First-principles data

Within LDA, YPd2Pb2 [I4/mmm, #139] is found to have an E_f of -0.36 eV/atom. Within WC, chromium(III) nitride [I4/mmm, #139] (remark: doubtful: it includes the strain energy of another functional's geometry) is found to have an E_f of -0.81 eV/atom. When CrN (NaCl type, Fm-3m) is measured, the formation enthalpy is -118.1 kJ/mol, or -0.612 eV/atom.